DFT results

r2SCAN gives HfNi₃ in Pm3̄m a magnetic moment of 0.00 μB/atom. r2SCAN+D4 gives WMo₆ in R3̄m a magnetic moment of 0.00 μB/atom.